First-principles data

formula; case; functional; remark; result
amorphous SiO2 with a surface OH density of 4.1 nm⁻²; "etch step (*O)SiF3 + CF4(g) → *OCF3 + SiF4(g) (CF4 breaking the last Si-O back bond; once the site has reacted with 2 HF), Si site, reactant r(Si-F) = 1.56, 1.57, 1.57 Å and r(Si-O) = 1.60 Å, rupture of the 1.60 Å bond, A_cell = 1.45 nm²"; HSE06-D3(BJ)//r2SCAN+rVV10; "r2SCAN+rVV10 missed its lab check on barriers; one patch of a glass that a learned potential made; one site of one small amorphous model; the surface is metastable, as it has a lower form"; "Ea (from the adsorbed state) 2.99 eV; transition-state energy relative to the separated reactants 2.82 eV; energy barrier for the back reaction from the adsorbed product complex 2.86 eV; max(E_later − E_earlier) over all pairs of states on the reaction pathway, desorption included 2.99 eV"
otherwise clean Si(001)-2×1, strained by +3.0% in its plane; "reaction PH2* → PH* + H* (decomposition of an adsorbed fragment; the group's H moves to a surface Si atom that is two bonds from its site, and its P atom bonds to a surface Si atom that is two bonds from its site) at the two atoms of one dimer (Si-PH2 and Si-H), 2.51 nm² cell"; HSE06-D3(BJ)//r2SCAN+rVV10; "r2SCAN+rVV10 missed its lab check on barriers; a bare dimer is flat rather than buckled in some state; a spin crossing wasn't calculated; on this stretched face a flat dimer may be lower"; "reaction barrier referenced to the starting point of the path 0.94 eV; overall barrier height, largest energy difference between any state and a later, higher one 1.02 eV"